crystal & system & theory & remark & result \\
\hline
aqueous-phase Si–C scission by HF$_{2}$⁻ in the Si(OH)$_{3}$-CH$_{2}$SiH$_{3}$ cluster model of SiC or SiCO & 4 further explicit waters, etchant at 1 mol/L, associative path & r2SCAN-D4/SMD//B3LYP-D4 & this method missed its lab check; the change with temperature is unreliable & base-10 logarithm of the per-bond Eyring rate in s⁻¹ at 80 °C and an etchant concentration of 1 mol L⁻¹ -7.8 \\
cleavage of bromine from surface-bound SiBrI, with SiI and Br both staying adsorbed, on NbSi$_{2}$(10$\bar{1}$2) terminated by silicon & - & optB88-vdW//rev-vdW-DF2 & not checked against measurements; a pose with a barely broken bond is lower & reaction energy at infinite separation of the adsorbed species -0.87 eV \\